Within ωB97M-V/SMD//B3LYP-D4, the first intermediate in the aqueous cleavage of the Si-O bond of SiF3-OSiH3 (a cluster model of SiO2) by F⁻ (3 further explicit waters, etchant at 1 mol/L, associative path; at this point: adduct) is found to have a Wiberg index of the scissile Si–O bond to the leaving group of 0.67, an IAO partial charge of the central Si of 2.05 e and an IAO-derived partial atomic charge on the O being displaced of -1.01 e.
the fourth intermediate in the aqueous cleavage of the Si-O bond of Si(NH2)2(OH)-OSiH3 (a cluster model of silicon oxynitride) by HF with H3O⁺ (3 further explicit waters, etchant at 1 mol/L, its parts already together, associative path; at this point: adduct) was studied in ωB97M-V/SMD//B3LYP-D4, where its Wiberg index of the scissile Si–O bond to the leaving group equals 0.52, its IAO partial charge of the central Si equals 1.83 e, its IAO-derived partial atomic charge on the O being displaced equals -0.97 e and its Si-F Wiberg bond order (new bond) equals 0.49.
Within ωB97M-V/SMD//B3LYP-D4, the first intermediate in the aqueous cleavage of the Si-O bond of Si(OSiH3)3-OH (a cluster model of SiO2) by HF with H3O⁺ (3 further explicit waters, etchant at 1 mol/L, its parts already together, associative path; at this point: adduct) is found to have a Wiberg index of the scissile Si–O bond to the leaving group of 0.62, an IAO partial charge of the central Si of 1.91 e, an IAO-derived partial atomic charge on the O being displaced of -0.81 e and a Si-F Wiberg bond order (new bond) of 0.48.
the first intermediate in the aqueous cleavage of the Si-O bond of SiF3-OSiH3 (a cluster model of SiO2) by HO2⁻ (keeping its O-O bond) (3 further explicit waters, etchant at 1 mol/L, associative path; at this point: adduct) was studied in ωB97M-V/SMD//B3LYP-D4, where its Wiberg index of the scissile Si–O bond to the leaving group equals 0.68, its IAO partial charge of the central Si equals 1.99 e and its IAO-derived partial atomic charge on the O being displaced equals -1.03 e.
the first transition state in the aqueous cleavage of the Si-O bond of Si(OH)2F-OSi(OH)3 (a cluster model of SiO2) by water (3 further explicit waters, in pure water, associative path; at this point: Si-O forms) was studied in ωB97M-V/SMD//B3LYP-D4, where its Wiberg index of the scissile Si–O bond to the leaving group equals 0.71, its IAO partial charge of the central Si equals 1.96 e, its IAO-derived partial atomic charge on the O being displaced equals -1.02 e and its Wiberg bond index (WBI) for the incipient Si–O bond equals 0.22.
Within ωB97M-V/SMD//B3LYP-D4, the third intermediate in the aqueous cleavage of the Si-O bond of SiF3-OSi(NH2)3 (a cluster model of silicon oxynitride) by HF with H3O⁺ (3 further explicit waters, etchant at 1 mol/L, its parts already together, associative path; at this point: adduct) is found to have a Wiberg index of the scissile Si–O bond to the leaving group of 0.47, an IAO partial charge of the central Si of 1.96 e and an IAO-derived partial atomic charge on the O being displaced of -0.99 e.
Within ωB97M-V/SMD//B3LYP-D4, the fourth transition state in the aqueous cleavage of the Si-O bond of Si(OH)2-O in the ring Si(OH)2O(Si(OH)2O)3 (a cluster model of SiO2) by HF (3 further explicit waters, etchant at 1 mol/L, associative path; at this point: Si-O breaks) is found to have a Wiberg index of the scissile Si–O bond to the leaving group of 0.20, an IAO partial charge of the central Si of 1.96 e and an IAO-derived partial atomic charge on the O being displaced of -0.87 e.
Within ωB97M-V/SMD//B3LYP-D4, the first transition state in the aqueous cleavage of the Si-O bond of Si(OH)2-O in the ring Si(OH)2O(SiH2O)3 (a cluster model of SiO2) by OH⁻ (3 further explicit waters, etchant at 1 mol/L, associative path; at this point: Si-O forms and H transfer) is found to have a Wiberg index of the scissile Si–O bond to the leaving group of 0.69, an IAO partial charge of the central Si of 1.88 e, an IAO-derived partial atomic charge on the O being displaced of -1.01 e and a Wiberg bond index (WBI) for the incipient Si–O bond of 0.20.
the third transition state in the aqueous cleavage of the Si-O bond of Si(OH)2F-OSiH3 (a cluster model of SiO2) by HF with acetic acid (3 further explicit waters, etchant at 1 mol/L, its parts already together, associative path; at this point: Si-O breaks) was studied in ωB97M-V/SMD//B3LYP-D4, where its Wiberg index of the scissile Si–O bond to the leaving group equals 0.23, its IAO partial charge of the central Si equals 1.99 e and its IAO-derived partial atomic charge on the O being displaced equals -0.86 e.
the fourth transition state in the aqueous cleavage of the Si-O bond of Si(OH)3-OSiH3 (a cluster model of SiO2) by water (3 further explicit waters, in pure water, associative path; at this point: Si-O breaks) was studied in ωB97M-V/SMD//B3LYP-D4, where its Wiberg index of the scissile Si–O bond to the leaving group equals 0.20, its IAO partial charge of the central Si equals 1.91 e and its IAO-derived partial atomic charge on the O being displaced equals -0.87 e.
Within ωB97M-V/SMD//B3LYP-D4, the second intermediate species formed when an aqueous H2PO4⁻ ion breaks the silicon–oxygen bond of the SiO2 model compound Si(OH)3-OSiH3 (3 further explicit waters, etchant at 1 mol/L, associative path; at this point: adduct) is found to have a Wiberg index of the scissile Si–O bond to the leaving group of 0.34, an IAO partial charge of the central Si of 1.88 e and an IAO-derived partial atomic charge on the O being displaced of -0.86 e.
the third transition state in the aqueous cleavage of the Si-O bond of SiF3-OB(OH)3⁻ (a cluster model of borosilicate glass) by F⁻ (3 further explicit waters, etchant at 1 mol/L, associative path; at this point: 2 H transfers) was studied in ωB97M-V/SMD//B3LYP-D4 (remark: continuum solvation is poor at so high a charge), where its Wiberg index of the scissile Si–O bond to the leaving group equals 0.55, its IAO partial charge of the central Si equals 1.95 e and its IAO-derived partial atomic charge on the O being displaced equals -0.88 e.